Calculated properties

SiH3(NMe2) adsorbed on TiN(111), with a full layer of O in the places of the next N, and H on one O in three, 1.08 intact molecules per nm² by rev-vdW-DF2 (remark: not checked against measurements; an idealized termination) => adsorption energy E_ads (negative = exothermic) -0.90 eV
PdSiZr [#62], DFT-r2SCAN optimised structure, b_0 < a_0 < c_0 by LAK + Boltzmann transport with a constant relaxation time (remark: the same calculation in r2SCAN missed its lab check on Hall coefficients for a constant mean free path; its Fermi surface is small, so slight doping could change this greatly) => ordinary R_H at 295 K (H ∥ a, low-field limit, negative if electron-like) -200 ×10⁻¹⁰ m³/C, weak-field ordinary Hall coefficient at 295 K with the magnetic field along the b axis 67.1 ×10⁻¹⁰ m³/C, weak-field ordinary Hall constant at 295 K for a c-axis field (positive if hole-like) 17.5 ×10⁻¹⁰ m³/C, orientationally averaged weak-field ordinary Hall coefficient at 295 K -38.5 ×10⁻¹⁰ m³/C
SiCl₂CH₃* decomposition to CH₃* and SiCl₂* over the Si-terminated (210) facet of TiSi (lattice parameters ordered b < c < a) by harmonic transition-state theory on r2SCAN+rVV10//rev-vdW-DF2 (remark: the same calculation in rev-vdW-DF2 missed its lab check on barriers) => lg(k_fwd/s⁻¹) at 200 °C -2.0, lg(k_fwd/s⁻¹) at 300 °C 0.7, lg(k_fwd/s⁻¹) at 400 °C 2.5, log10 of the backward rate constant in site⁻¹ s⁻¹ at 300 °C and unit coverages 7.9
low quartz (O₂Si), missing oxygen atom neighboring a nitrogen atom occupying an oxygen lattice site, charge -1, atom: Si with 1 N at 1.62 Å, 2 O at 1.66 to 1.67 Å and 1 Si at 2.41 Å, 1.3 Å from the defect by HSE06 ΔSCF on r2SCAN geometries (remark: such values missed their lab check; the frozen core may make Si's shifts 10 to 20% too large) => E_B(Si 2p) − E_B(Si 2p, perfect crystal) -2.97 eV
substitution of Si by Ti at the coincidence interface formed by the Si-terminated (111) surface of CoSi₂ and the (0001) surface of β-Si₃N₄, 1 solute per 0.49 nm², 4:1 surface unit cell match, twist angle 0°, Si₃N₄ strain -1.2% and -1.2% by RPBE (remark: not checked against measurements; an idealized interface, with no sites tried inside the Si3N4) => energy of the solute at its most stable segregation site minus that on a substitutional site in bulk CoSi₂ -0.20 eV
bare alpha-Al₂O₃ (0001), surface O atom (bonded to Al, and to Si of the adsorbate; 1.0 Å above the adsorbate-free surface's top heavy atom) beside reacted SiHCl3 (split into Cl2HSi (on Al and O) and Cl (on Al)), adsorbed at a surface density of 0.73 × 10¹⁴ per cm² by r2SCAN on r2SCAN+rVV10 geometries (remark: other products may be lower) => initial-state Bader charge of O (no core hole) -1.60 e, Q_Bader of O (final state, incl. core-hole charge) -0.91 e
gas-phase dissociative ionization e⁻ + TiCl(OMe)3 → Ti(OMe)3⁺ + Cl + 2 e⁻ by ωB97M-V//ωB97X-D3(BJ) (remark: not checked against measurements) => thermodynamic threshold (T = 0 K) 10.92 eV
an In vacancy near the interface of amorphous HfO2 on amorphous In3GaZn2O8, 3.2 Å into the amorphous In3GaZn2O8 from interface 1 by HISS (remark: one site in one model; includes a wider rearrangement of the stack; the same calculation in HSE06 missed its lab check) => ε(+1/0) − E_VBM, a-In₃GaZn₂O₈ 1.46 eV, ε(0/-1) − E_VBM, a-In₃GaZn₂O₈ 1.61 eV
SiO₂-covered Si₃N₄ (model 2), Si dangling bond (backed by three N) (charge +1; 2.0 Å into the amorphous Si3N4 from the interface; nearest its centre are Si at 0.0 Å, N at 1.7 Å and N at 1.7 Å) in a stack by PBEsol on HSE06 geometries (remark: atoms' shifts narrowly missed their lab check; one small model of the interface) => initial-state contribution to the defect-induced N 1s binding-energy shift of an atom 3.4 Å from the defect's center 0.89 eV, change in N 1s binding energy on introducing the defect (initial-state model, 2-atom average at 3.5 Å from the defect centre) 0.58 eV, initial-state contribution to the defect-induced O 1s binding-energy shift of an atom 3.6 Å from the defect's center 0.84 eV
bare Mo(110) surface, inhibitor layer of pyridine (bound by pyridine → C5H4N* + ½ H2), surface cell area 1.54 nm² by RPBE//r2SCAN+rVV10 (remark: r2SCAN+rVV10 missed its lab check on layers' densities and losses) => reaction energy per molecule for raising the grafting density from 3.9 to 4.6 nm⁻² 1.28 eV, reaction energy per molecule for raising the grafting density from 4.6 to 5.2 nm⁻² 2.30 eV
amorphous InGaZnO4, O atom (of a hydroxyl; neighbours Zn at 2.04 Å (which has 3 O), Ga at 2.06 Å (5 O), Ga at 2.20 Å (5 O); H at 0.977 Å; 0.98 Å from the defect) at interstitial H (charge -1; as a hydroxyl; nearest metals Ga at 2.2 Å, Zn at 2.4 Å, Ga at 2.4 Å, In at 2.9 Å and Ga at 3.0 Å) by HSE06 on r2SCAN geometries (remark: such values missed their lab check; a learned potential made the glass; metals trap two of the electrons, and in HSE06 such forms are almost never as stable as charge +1; includes a lasting rearrangement of the glass) => C_Q (e²qQ/h) of ¹⁷O -4.81 MHz, quadrupolar asymmetry parameter η_Q 0.58
interstitial H in amorphous In-Zn oxide (In:Zn = 1:1), 162-atom sample no. 4 by DFT (r2SCAN) (remark: a learned potential made the glass; not checked against measurements; the RPA puts such levels lower in energy; corrected for the glass's own relaxation) => conduction band minimum minus the (+1/-1) transition level from the lowest formation energy over sites in each charge state (only the hydride included for -1) -1.36 eV, E_CBM − ε(+1/-1), each charge state in its own ground-state site -0.94 eV
slab model of the tetragonal HfO₂ (110) surface (P42/nmc, free-standing, 4 cation layers), planes indexed in a 3.6 Å × 3.6 Å × 5.2 Å cell, no surface passivation, after symmetry-constrained in-plane cell relaxation, using pre-relaxation areas by HSE06 on r2SCAN+rVV10 geometries (remark: not checked against measurements; keeps its phase only while its symmetry is held; the k-mesh can miss a band edge) => average bulk-based EA of the two surfaces 2.94 eV
AlN(101̄0) passivated with NH₂ on Al and H on N, one on each top-layer atom, reaction N-H* + N-Hf(NH2)3* → (N)2Hf(NH2)2* + NH3 (condensation; following N-H* + HfCl4 → N-HfCl3* + HCl and then N-HfCl3* + NH3 → N-HfCl2(NH2)* + HCl and then N-HfCl2(NH2)* + NH3 → N-HfCl(NH2)2* + HCl and then N-HfCl(NH2)2* + NH3 → N-Hf(NH2)3* + HCl; the grafted Hf is bonded to one NH and one NH2 of the surface), 0.93 nm² supercell by rev-vdW-DF2//r2SCAN+rVV10 (remark: not checked against measurements) => energy of reaction to the separated products 1.36 eV, reaction energy to separated products at the most favourable site found -0.22 eV, energy change of reaction up to the adsorbed products 0.21 eV, desorption energy of the gas-phase product 1.15 eV
the gas-phase reaction GaCl2(NiPr2) → GaCl2 + NiPr2 by CCSD(T)//PBE0-D3(BJ) (remark: not checked against measurements) => BDE at 298 K 321.4 kJ/mol
aqueous half-reaction [WO3(OH)]⁻ + 2 H2O + H⁺ + e⁻ ⇌ [WO(OH)4(H2O)]⁻ by r2SCAN-D4/SMD//B3LYP-D4 with no outer waters (remark: the same calculation in ωB97M-V/SMD missed its lab check; the method's mean absolute error on like measurements is 0.26 V) => E⁰ vs. standard hydrogen electrode -1.00 V
the reaction Mo(CH3NCH2)* → Mo* + CH3NCH2* on Mo/N-terminated β-Mo2N(001) by r2SCAN+rVV10//rev-vdW-DF2 (remark: the same calculation in rev-vdW-DF2 missed its lab check; the barrier may be too low, as DFT didn't follow the whole path) => forward barrier E_a,fwd, referenced to the adsorbed reactant 0.86 eV
Si₂Ti [#70], vacancy-assisted aluminum migration, substitutional on the Si site, paired with V_Si, lattice parameters a < b < c by optB86b-vdW on r2SCAN geometries (remark: not checked against measurements) => impurity–vacancy binding energy (positive if attractive) 0.05 eV
wurtzite Al₀.₈₃Sc₀.₁₇N with 8.33% La on the cation sublattice, no applied stress, one SQS realization with cell contents Al₃₆Sc₈La₄N₄₈ by hybrid DFT (HSE06) => low-frequency dielectric constant for E ⊥ c, clamped cell 10.05, ε_zz (static, z ∥ c) at constant strain 13.17
two-atom system of uncharged La and Hf in free space, for the lowest state found, signed by the polarity of the hafnium end by scalar-relativistic r2SCAN => permanent dipole moment (PDM) at R = 0.4 Å 1.15 D, permanent dipole moment (PDM) at R = 0.45 Å 2.20 D, permanent dipole moment (PDM) at R = 0.5 Å 1.65 D, permanent dipole moment (PDM) at R = 0.6 Å -2.95 D, permanent dipole moment (PDM) at R = 0.7 Å -5.58 D, permanent dipole moment (PDM) at R = 0.8 Å -6.44 D
gas-phase oxidative-addition TS for Pt(CH₃)₂(CO)₂ + SiH₄ → PtH(SiH₃)(CH₃)₂(CO)₂, on the singlet surface by ωB97X-D3(BJ) => Si···H separation in the bond undergoing cleavage 1.68 angstrom, Mayer bond order for the Si-H bond being cleaved 0.65, bond-forming Pt···Si distance 2.55 angstrom, Mayer bond order of the forming Pt-Si bond 0.44, bond-forming Pt···H distance 1.76 angstrom, Mayer bond order of the forming Pt-H bond 0.29
HPd [#225], DFT-r2SCAN optimised crystal structure by hybrid DFT (HSE06) (remark: the lattice has imaginary phonons at 295 K in one or more functionals) => ρ₀λ product (constant mean free path approximation) 9.00 ×10⁻¹⁶ Ω m²
gas-phase reaction ZnH(OiPr) → Zn(OiPr) + H by a collision-limit estimate on CCSD(T)//PBE0-D3(BJ) (remark: not checked against measurements) => log10 of an upper bound on the high-pressure rate constant in s⁻¹ at 200 °C -21.6, log10 of an upper bound on the high-pressure rate constant in s⁻¹ at 300 °C -15.0, log10 of an upper bound on the high-pressure rate constant in s⁻¹ at 400 °C -10.3
gaseous HfPh(OMe)3, name: trimethoxo(phenyl)hafnium by ωB97M-V//ωB97X-D3(BJ) (remark: not checked against measurements) => vertical ionization energy 8.55 eV, adiabatic IP (cation undergoes rearrangement) 7.86 eV